{"compound": "monoclinic zirconium dioxide", "space_group": "P21/c, #14", "system": "La_Zr-Cl_O associate, charge 0, on the O site with 3 Zr at 2.05 to 2.16 Å, atom: Zr with 6 O at 2.05 to 2.30 Å and 1 Cl at 2.46 Å, 2.5 Å from the defect", "method": "PBEsol ΔSCF on r²SCAN geometries", "remark": "such values missed their lab check, which had only other elements", "Zr 3d core-level shift relative to the perfect crystal [eV]": 0.00}
{"compound": "a-Hf0.5Zr0.5O2/a-SiO2 stack", "system": "Zr atom (bonded to 1 H at 1.94 Å and 6 O at 2.13 to 2.67 Å; bonded to the added H; 5.5 Å into the amorphous Hf0.5Zr0.5O2 from the interface) at interstitial H (charge -2; spin moment 1 μB; 4.5 Å into the amorphous Hf0.5Zr0.5O2 from the interface) in a stack", "method": "HSE06 ΔSCF", "remark": "atoms' shifts narrowly missed their lab check; one small model of the interface; the mean of any spin-split line; includes a wider rearrangement of the stack", "ΔEB(Zr 3d) referenced to the average line position inside the a-Hf0.5Zr0.5O2 layer without the defect [eV]": -1.67}
{"compound": "orthorhombic Hf0.5Zr0.5O2 capacitor with W(001) electrodes and 6.0 excess oxygen atoms per nm²", "system": "Zr atom (bonded to 6 O at 2.07 to 2.25 Å and 1 F at 2.13 Å; bonded to the added F; 2.8 Å into the orthorhombic Hf0.5Zr0.5O2 from the electrode's outer plane that the polarization points towards) at F on O's site (2.4 Å into the orthorhombic Hf0.5Zr0.5O2 from the electrode's outer plane that the polarization points towards) in a stack", "method": "PBEsol ΔSCF on r²SCAN geometries", "remark": "atoms' shifts narrowly missed their lab check; one small model of the interface; the stack has a lower, rebuilt form; without the defect, a final state screened by an electron from the metal, up to 1 eV under the poorly screened one; a final state screened by an electron from the metal, up to 1 eV under the poorly screened one", "defect-induced shift in the Zr 3d binding energy of the same atom [eV]": 0.13, "Zr 3d core-level shift in the initial-state approximation, with respect to the same atom in the absence of the defect [eV]": 0.24, "Zr 3d chemical shift due to final-state effects, relative to the same atom in the defect-free system [eV]": -0.11}
{"compound": "zircon (ZrSiO4)", "system": "Vac_O-P_Si associate, charge +1, atom: Zr with 7 O at 2.06 to 2.27 Å, 2.2 Å from the defect", "method": "HSE06 ΔSCF on r²SCAN geometries", "remark": "such values missed their lab check, which had only other elements", "Zr 3d core-level shift relative to the perfect crystal [eV]": 0.40}
{"compound": "monoclinic gallium(III) oxide", "system": "O_i-Zr_Ga associate, charge -1, on the Ga site with 6 O at 1.94 to 2.07 Å, atom: Zr with 7 O at 2.04 to 2.33 Å, part of the defect", "method": "HSE06 ΔSCF on r²SCAN geometries", "remark": "such values missed their lab check, which had only other elements", "Zr 3d core-level shift with respect to Zr_Ga in the +1 charge state [eV]": -1.69}
{"compound": "HZO", "space_group": "Pc, #7", "system": "Y_Hf-N_O associate, polar orthorhombic phase, Hf and Zr in alternate (001) planes, charge +2, on the O site with 2 Zr at 2.04 to 2.16 Å and 1 Hf at 2.13 Å, atom: Zr with 6 O at 2.09 to 2.24 Å and 1 N at 2.28 Å, 2.2 Å from the defect", "method": "PBEsol ΔSCF on r²SCAN geometries", "remark": "such values missed their lab check, which had only other elements", "Zr 3d core-level shift relative to the perfect crystal [eV]": 0.16}
{"compound": "alpha-aluminum oxide", "space_group": "R-3c, #167", "system": "Zr_Al-Hf_Al associate, charge 0, atom: Zr with 6 O at 2.08 to 2.19 Å and 1 Hf at 2.60 Å, part of the defect", "method": "r²SCAN ΔSCF", "remark": "such values missed their lab check, which had only other elements; less sure, as charge may have moved towards the hole", "Zr 3d core-level shift with respect to Zr_Al in the +1 charge state [eV]": -3.49, "final-state component of the Zr 3d CLS (vs. Zr_Al with q = +1) [eV]": -0.51}
{"compound": "wurtzite aluminum nitride", "space_group": "P63mc, #186", "system": "Zr_Al-Zr_Al associate, charge -2, atom: Zr with 5 N at 2.10 to 2.64 Å, part of the defect", "method": "HSE06 ΔSCF on r²SCAN geometries", "remark": "such values missed their lab check, which had only other elements; less sure, as charge may have moved towards the hole", "Zr 3d core-level shift with respect to Zr_Al in the +1 charge state [eV]": -5.10}
{"compound": "ZrO2/SiO2 gate stack on Si(001)", "system": "Zr atom (bonded to 6 O at 2.01 to 2.15 Å; bonded to the added O; 3.7 Å into the amorphous ZrO2 from the SiO2/ZrO2 interface nearest the channel's lower face) at interstitial O (charge -2; 3.2 Å into the amorphous ZrO2 from the SiO2/ZrO2 interface nearest the channel's lower face) in a stack", "method": "PBEsol ΔSCF on HSE06 geometries", "remark": "atoms' shifts narrowly missed their lab check; one small model of the interface; includes a wider rearrangement of the stack; a final state kept from drawing electrons into an empty level", "ΔEB(Zr 3d) referenced to the average line position inside the a-ZrO2 layer without the defect [eV]": -0.28, "initial-state contribution to the Zr 3d core-level shift relative to the mean line position inside defect-free amorphous ZrO2 [eV]": -0.36, "core-hole screening part of the zirconium 3d XPS peak shift from the mean position inside the defect-free amorphous ZrO2 layer [eV]": 0.08}
{"compound": "a-ZrO2/a-Al2O3 stack", "system": "Zr atom (bonded to 6 O at 1.94 to 2.64 Å; 2.1 Å from the defect's centre; 4.6 Å into the amorphous ZrO2 from the interface) at an O vacancy (charge +1; spin moment 1 μB; 5.7 Å into the amorphous ZrO2 from the interface) in a stack", "method": "PBEsol ΔSCF on HSE06 geometries", "remark": "atoms' shifts narrowly missed their lab check; one small model of the interface; the mean of any spin-split line; includes a move of the unpaired electrons, which photoemission may not show", "ΔEB(Zr 3d) referenced to the average line position inside the a-ZrO2 layer without the defect [eV]": -0.30}